First-principles data

1. baddeleyite (zirconium dioxide), O vacancy complexed with an O vacancy (V_O–V_O), charge -1, spin 1/2, on the O site with 4 Zr at a mean 2.21 Å and the O site with 4 Zr at a mean 2.21 Å, about Ci symmetry, nucleus: Zr with 7 O at 2.05 to 2.28 Å, 4.07 Å from the atom with the most spin, mean of 2 alike: PBEsol on HSE06 geometries (remark: hardly checked against measurements for such a metal; much of the isotropic part may be the PAW potential's error; the isotropic part is numerically unsure by about 3 MHz; the orbital term is left out, and may be large; the isotropic part lacks core polarization) ⁹¹Zr isotropic hyperfine coupling constant -2.59 MHz